Computed values

According to r2SCAN with HSE06 band edges, boron incorporated on the calcium sublattice ($\mathrm{B_{Ca}}$) in CaF$_{2}$ (Fm$\bar{3}$m, cubic) (dopant-favourable growth limit, (Δμ_B, Δμ_Ca) = (0, -4.27) eV with respect to the elements) (remark: not checked against measurements) has a formation energy with Fermi level at valence band top (charge +1) of -3.34 eV, a formation energy with Fermi level at valence band top (charge -1) of 10.95 eV, a formation energy with Fermi level at valence band top (charge -2) of 19.26 eV and a formation energy with Fermi level in mid gap of 1.39 eV.

According to scalar-relativistic ωB97M-V, an isolated pair of neutral Os and Pb atoms (lowest electronic state found, relative to the separate atoms) (remark: not checked against measurements; lacks spin-orbit coupling, which matters here) has an interaction energy (2 Å apart) of 2.139 eV, an interaction energy (2.2 Å apart) of -1.158 eV and an interaction energy (2.4 Å apart) of -2.142 eV.

According to transition-state theory on ωB97M-V//r2SCAN+rVV10, H2O adsorbed on a full inhibitor layer of acetic acid (bound by AcOH + OH* → C2H3O2* + H2O; 4.1 per nm²) on amorphous TiO$_{2}$ with 4.1×10¹⁴ OH/cm² (1.46 nm² supercell) (remark: r2SCAN+rVV10 missed its lab check on layers' densities and losses; includes a rearrangement of the surface; one patch of a glass that a learned potential made) has a Arrhenius activation energy of molecular desorption (250 °C) of 0.49 eV, a log10 of the rate constant of molecular desorption in s⁻¹ (150 °C) of 11.5 and a log10 of the rate constant of molecular desorption in s⁻¹ (250 °C) of 12.6.

At the LDA level, TiO$_{2}$ (anatase, 8 f.u. cell, 4 Ge in place of Ti) (single stress-free SQS cell, P2221, axes as in undistorted anatase, a ≤ b) (remark: the same calculation in PBEsol on the r2SCAN+rVV10 structure missed its lab check) shows an optical permittivity along a of 5.28, an optical permittivity along b of 5.28 and an optical permittivity along c of 5.19.

According to rev-vdW-DF2, N$_{2}$ adspecies on the Si termination of TaSi$_{2}$(10$\bar{1}$2) has a shortest bond from adsorbate N to surface Ta of 2.18 Å and a N-N bond length within the adsorbate of 1.12 Å.

At the r2SCAN on HSE06 geometries level, nitrogen incorporated on the oxygen sublattice ($\mathrm{N_{O}}$) in rutile SnO$_{2}$ (charge +3, spin 1, about C1 symmetry, nucleus: Sn with 4 O at 1.92 to 2.07 Å and 1 N at 2.22 Å, 2.22 Å from the atom with the most spin) (remark: this charge is never the stable one) shows a net spin on the atom (in its Voronoi cell) of 0.022 electrons.

At the ωB97M-V//ωB97X-D3(BJ) level, the reaction MoCl$_{3}$Br(g) + e⁻ → MoCl$_{3}$⁺(g) + Br⁻(g) + e⁻ (remark: not checked against measurements) shows a thermochemical threshold energy at 0 K of 8.49 eV.

According to ωB97M-V/SMD//B3LYP-D4, Si–O bond scission in aqueous SiF$_{3}$-OSi(OH)$_{2}$F, a molecular model of SiO$_{2}$, by H2O with the aid of H$_{3}$PO$_{4}$ (3 additional explicit water molecules, 1 M etchant, associative mechanism) (remark: this method missed its lab check) has a Gibbs energy of the reactant complex relative to the separated reactants (25 °C) of 5.6 kJ/mol, a Gibbs energy of the first intermediate relative to the separated reactants (adduct, 25 °C) of 16.0 kJ/mol, a Gibbs energy of the second transition state relative to the separated reactants (H transfer, 25 °C) of 27.6 kJ/mol, a Gibbs energy of the second intermediate relative to the separated reactants (adduct, 25 °C) of 14.9 kJ/mol, a Gibbs energy of the third transition state relative to the separated reactants (Si-O breaks and H transfer, 25 °C) of 36.7 kJ/mol and a Gibbs energy of the product complex relative to the separated reactants (25 °C) of 28.1 kJ/mol.

According to harmonic transition-state theory on optB88-vdW//rev-vdW-DF2, the reaction MoH2Cp2* → MoH2(cyclo[CCHCHCHCH])(Cp)* + H* on Mo(110) precovered with 11.4 H per nm² (surface cell area 1.75 nm²) (remark: the same calculation in rev-vdW-DF2 missed its lab check on clean surfaces' barriers; an adsorbed state may be short-lived; the barrier may be far too high, as the path may not begin at the reactant's lowest pose; may be too fast, as any rise to the separated fragments isn't counted) has a log10 of the forward rate constant in s⁻¹ (200 °C) of 4.0, a log10 of the forward rate constant in s⁻¹ (300 °C) of 5.6 and a log10 of the forward rate constant in s⁻¹ (400 °C) of 6.8.

According to r2SCAN-D4//PBE0-D3(BJ), the gas-phase reaction WOF4 → WF4 + O (remark: not checked against measurements) has a reaction enthalpy at 298 K of 726.9 kJ/mol.

At the PBE0-D3(BJ)//ωB97X-D3(BJ) level, an intermediate in the gas-phase formation of RhH$_{2}$(CH$_{2}$CHCH$_{2}$)(CO)$_{2}$ from Rh(CH$_{2}$CHCH$_{2}$)(CO)$_{2}$ and H$_{2}$ via oxidative addition (spin singlet, original and newly formed bonds coexisting) (remark: not checked against measurements) shows an enthalpy at 298 K relative to the separated reactants of 41.3 kJ/mol.

According to r2SCAN-D4//PBE0-D3(BJ), the gas-phase reaction Mo(nPr)Cl5 → MoCl5 + nPr has a bond dissociation enthalpy at 298 K of 60.0 kJ/mol.

At the a collision-limit estimate on PBE0-D3(BJ) with Lindemann falloff level, the gas-phase reaction WOBr2 → WBr2 + O (remark: not checked against measurements; a ground state's spin is unsure) shows a log10 of an upper bound on the rate constant in s⁻¹ (300 °C, in 100 Pa of N2) of -50.1.

According to B2GP-PLYP-D3(BJ)//ωB97X-D3(BJ), the gas-phase ion-pair formation e⁻ + nPrCHO → CH3CH2CHCHO⁺ (rearranged) + H⁻ + e⁻ (parent molecule: butanal) (remark: not checked against measurements) has a thermochemical threshold energy at 0 K of 10.02 eV.

According to r2SCAN-D4//ωB97X-D3(BJ), gaseous SiCl3 (name: silicon trichloride) (remark: this method's mean absolute error is over its lab check's limit) has an adiabatic electron affinity of 2.69 eV.

According to r2SCAN-D4/SMD//B3LYP-D4, Ge–O bond cleavage in GeF$_{3}$-OSiH$_{3}$ (a cluster model of SiGe oxide) by HCl in aqueous solution (3 additional explicit water molecules, 1 M preassociated etchant, associative pathway) (remark: this method missed its lab check; the change with temperature is unreliable) has a log10 of the Eyring rate per bond in s⁻¹ (80 °C, 1 mol/L of preassociated etchant) of 6.6.

At the harmonic transition-state theory on rev-vdW-DF2 level, the reaction AlCpI* → AlI* + (Cp)* on Al/Ir-terminated IrAl(110) (remark: this method missed its lab check on barriers; DFT didn't follow the whole path) shows a log10 of the forward rate constant in s⁻¹ (200 °C) of 4.9, a log10 of the forward rate constant in s⁻¹ (300 °C) of 6.6, a log10 of the forward rate constant in s⁻¹ (400 °C) of 7.8 and a log10 of the backward rate constant in s⁻¹ (300 °C, per site at unit coverages) of 7.7.

At the r2SCAN + Kubo-Greenwood on PBEsol geometries level, nitrogen atoms inserted at random interstitial positions in CuAl$_{2}$ (I4/mcm, tetragonal) (c = 2.9/100 per lattice site, no phonons, direction-averaged) (remark: not checked against measurements) shows a residual resistivity of 27.5 μΩ cm and a residual resistivity per defect concentration of 9.6 μΩ cm per % of sites.

At the HSE06 on r2SCAN geometries level, an O atom (bonded to 2 In and 2 Ga at 1.89 to 2.47 Å) in amorphous In-Ga oxide (In:Ga = 2:1) (defect-free, quenched sample 1) (remark: such values missed their lab check; a learned potential made the glass; the sign means little, as η is near 1) shows a quadrupole coupling C_Q of ¹⁷O of -2.40 MHz.

According to r²SCAN, Cl on O's site next to interstitial F in monoclinic ZrO2 (P21/c) (charge 0, on the O site with 3 Zr at 2.05 to 2.16 Å) (remark: such values missed their lab check) has an initial-state O 1s binding-energy shift from the perfect crystal (one atom 3.3 Å from the defect's centre) of -0.15 eV, an initial-state O 1s binding-energy shift from the perfect crystal (one atom 3.8 Å from the defect's centre) of -0.14 eV, an initial-state O 1s binding-energy shift from the perfect crystal (one atom 3.9 Å from the defect's centre) of -0.04 eV and an initial-state O 1s binding-energy shift from the perfect crystal (mean over 2 atoms 4.3 Å from the defect's centre) of 0.24 eV.

At the r2SCAN+rVV10 level, vacancy-compensated Bi-doped Pca2₁ HfO$_{2}$, Bi on 12.5% of cation sites and vacancies on 3.12% of O sites (at zero stress, one Hf$_{28}$Bi$_{4}$O$_{62}$ SQS realization, spatially uniform switching, roles of polar and spacer layers exchanged) (remark: this method missed its lab check; real films switch at far lower fields) shows an intrinsic coercive field from the path's steepest slope (forward) of 12.4 MV/cm and an intrinsic coercive field from the path's steepest slope (backward) of 5.1 MV/cm.

According to r2SCAN-D4//ωB97X-D3(BJ), the dissociative (e,2e) ionization of gas-phase Mn(OH)(CO)₃ to OH⁺ and neutral Mn(CO)₃ (remark: not checked against measurements; the double hybrid and the other functionals disagree) has a thermochemical threshold energy at 0 K of 17.40 eV.

According to LAK on r2SCAN geometries, a Ga atom (bonded to 5 O; 3.45 Å from the defect) at an O vacancy holding one H (charge -1; as H on metal; the missing O was bonded to 1 In, 2 Ga and 1 Zn; nearest metals Zn at 1.8 Å, Ga at 2.2 Å, Ga at 2.4 Å, In at 2.5 Å and Ga at 2.9 Å) in amorphous InGaZnO$_{4}$ (a-InGaZnO$_{4}$) (remark: such values missed their lab check; a learned potential made the glass; it may ionize in a larger cell; metals trap two of the electrons, and in HSE06 such forms are almost never as stable as charge +1; includes a lasting rearrangement of the glass) has a quadrupole coupling C_Q of ⁷¹Ga of -21.1 MHz.

According to harmonic transition-state theory on r2SCAN+rVV10//rev-vdW-DF2, SiH$_{2}$(ads) → SiH(ads) + H(ads) on Si-terminated RhSi(011) (MnP type, axes b < a < c) (remark: the same calculation in rev-vdW-DF2 missed its lab check on barriers; the saddle has no imaginary mode on a rigid slab) has a log10 of the forward rate constant in s⁻¹ (200 °C) of 7.8, a log10 of the forward rate constant in s⁻¹ (300 °C) of 8.7, a log10 of the forward rate constant in s⁻¹ (400 °C) of 9.3 and a log10 of the backward rate constant in s⁻¹ (300 °C, per site at unit coverages) of 8.7.

According to r²SCAN, an O vacancy near the interfaces of HfO$_{2}$ over SiO$_{2}$ on Si(001) (0.3 Å into the Si from interface 1, the upper (001) face of Si against SiO2, total charge +1, reaction: Si-H-Si → Si-Si + H on a nearby anion) (remark: one path at one site in one model; the products have a lower arrangement; not checked against measurements) has a reverse barrier of 1.35 eV and a reaction energy (final less initial state) of 0.86 eV.

At the ωB97X-D3(BJ) level, gaseous Co(NH2)2⁺ (quintet, cation of: diamidocobalt) shows a Co-N distance (center to ligand) of 1.817 Å and a N-Co-N angle of 180 degrees.

According to HISS, oxygen vacancy in amorphous In–Ga–Zn–O (In:Ga:Zn = 1:1:4) (156-atom supercell, sample 1, E$_{F}$ at the CBM, referenced to ½O$_{2}$) (remark: a learned potential made the glass; not checked against measurements) has a lowest formation energy plus long-range migration barrier (charge +2) of 5.00 eV.

According to r2SCAN+rVV10+SOC, (Sn_WV_S) pair in suspended monolayer 2H-WS$_{2}$ (remark: such values missed their lab check) has a transition level above valence band (-1/-2) of 1.88 eV, a transition level below conduction band (-1/-2) of -0.17 eV and a transition level relative to the vacuum level (-1/-2) of -3.84 eV.

At the vdW-DF2 level, tricarbonyl(1,3-cyclohexadiene)ruthenium adsorbed on bare Cu(111) (coverage 1.14 per nm², reacted: split into RuC8H8O2 (on Cu) and CO (on Cu), 1 Ru-C bond opened) (remark: the same calculation in r2SCAN+rVV10 missed its lab check; other products may be lower) shows a reactive adsorption energy from the gas (negative if exothermic) of -0.27 eV.

At the LDA level, polar orthorhombic (Pca21) ZrO2 with Ti on 6.25% of the cation sites (stress-free, one quasi-random Zr30Ti2O64 cell) shows a mean static permittivity (at fixed strain) of 26.5, a static permittivity along the long axis a (at fixed strain) of 22.7, a static permittivity along b (at fixed strain) of 29.3 and a static permittivity along the polar axis c (at fixed strain) of 27.5.

According to RPBE//r2SCAN+rVV10, the reaction BH2* → BH* + H* (decomposition of an adsorbed fragment; the group's H moves to a surface Si atom that is three or more bonds from its site, and its B atom bonds to a surface Si atom that is two bonds from its site) at the two atoms of one dimer (Si-BH2 and Si-H) on otherwise clean Si(001)-2×1 with an in-plane strain of +3.0% (2.51 nm² surface cell) (remark: not checked against measurements; a bare dimer is flat rather than buckled in some state; its electronic state is in doubt; on this stretched face a flat dimer may be lower; the surface rearranged as it relaxed) has a reaction energy of -0.28 eV.

At the rev-vdW-DF2 level, Al-terminated Al$_{3}$Ti(110) slab carrying adsorbed Al(CH$_{3}$CH(CH$_{3}$)O)(C$_{2}$H$_{5}$) shows a shortest bond from adsorbate Al to surface Ti of 2.71 Å, a shortest bond from adsorbate Al to surface Al of 2.82 Å, a shortest bond from adsorbate O to surface Al of 1.88 Å, a Al-C bond length within the adsorbate of 1.99 Å, a longest C-C bond length within the adsorbate of 1.54 Å and a Al-O bond length within the adsorbate of 1.88 Å.